According to HSE06@PBE, trigonal Pb2SnI6 (P-3m1) (+3% equibiaxial strain in (0001), other strain components zero) has a calculated bandgap of 2.5 eV.
At the DFT-PBE level, hexagonal RuIr (P-6m2) (biaxially strained by +0.5% in the (10-10) plane) shows a calculated bandgap of 0.0 eV.
According to B3LYP, MoSeTe (R3m) (+6.75% shear strain between [1-100] and [11-20]) has a calculated bandgap of 1.4 eV.
At the PBE0@PBE level, Ag2ZnSiSe4 (I-4) (+2% uniaxial strain along [100]) shows a calculated bandgap of 2.4 eV.